We ran ωB97M-V/SMD//B3LYP-D4 with no outer waters on aqueous [NbOF(OH)3(H2O)]⁻ (distorted octahedral, singlet) and found that its Nb–F Wiberg BO is 0.54, its niobium–oxo Wiberg bond order (WBO) is 1.71, its lowest Nb–OH WBI is 0.66, its largest Wiberg index between niobium and any coordinated OH⁻ is 0.76 and its Nb–O(water) Wiberg bond order is 0.14.